TaRhGe (Pnma), electrons / r2SCAN with spin–orbit coupling (remark: The undoped crystal's own electrons and holes change the coefficient by 10 μV/K or more up to 10²⁰ per cm³ at 300 K, up to 10²¹ at 600 K and up to 10²¹ at 900 K, and the second set's often at heavier doping and lower temperature too. Those values, of which some even have their sign reversed, hang on the overlap, and on giving electrons and holes the same relaxation time. HSE06 gives these bands no gap) / Seebeck coefficient at 600 K (doping 1e+18 per cm³) 11 μV/K / Seebeck coefficient at 600 K (doping 1e+19 per cm³) 11 μV/K / Seebeck coefficient at 600 K (doping 1e+20 per cm³) 8 μV/K / Seebeck coefficient at 600 K (doping 1e+21 per cm³) -24 μV/K